Simulation summary

Within PBE+D3, Cu in Fm-3m is found to have an electronic density of states near the Fermi level (within about 0.2 eV) of 0.296 states/eV per atom and a mean Fermi speed of 10.94 10⁵ m/s.

Within PBE+U, monoclinic HgNiAs2O7 in C2/c is found to have a length of lattice vector a of 15.15 Å, a b-axis length of 4.903 Å, a cell length c of 9.040 Å and a β angle of the conventional unit cell of 99.40 degrees.

monoclinic ordered Sc0.5In0.5N in C2/m was studied in RPBE, where its calculated E_g equals 1.53 eV.

Within LDA, tetragonal In2GaP2As in I-4m2 is found to have a bulk modulus B of 72 GPa.

tetragonal Zr2TiSiO8 in I-4m2 was studied in PBE (remark: without LO-TO splitting), where its top zone-centre optical mode equals 919 cm⁻¹.

Within LDA, a 2D form of HfNbS4 (ε_biax = -1% in plane) is found to have a work function φ of 5.66 eV.

SnSiO4 in Cmmm (-1.5% biaxial strain in the (010) plane) was studied in PBEsol, where its V/N equals 9.7 Å³/atom.

Within PBEsol, monoclinic In3GaP3Sb in Pm is found to have a bulk modulus B of 61 GPa.

Within PBE, shandite-type Co3Sn2S2 (antiferromagnetic order between adjacent (0001) planes) (remark: doubtful: it includes the strain energy of another functional's geometry) is found to have an energy difference ΔE relative to the calculation started from ferromagnetic (FM) order of 15.57 meV per Co atom.

Within PBEsol, trigonal Ru3SiGe4 in P3m1 (-2.25% (0001) biaxial strain, out-of-plane dimension fixed) is found to have an electronic density of states near the Fermi level (within about 0.2 eV) of 0.693 states/eV per atom, an E(ε) − E(0) of 14.74 meV per atom and an average in-plane stress (σ_xx + σ_yy)/2 (tensile > 0) of -6.214 GPa.

orthorhombic HfMoO5 in Pmn21 (uniaxial strain ε = -1.2% along [010]) was studied in HSE06@PBE, where its calculated minimum direct band gap equals 2.436 eV.

A 2D form of LiNiI4 was studied in PBE, where its work function φ equals 5.41 eV.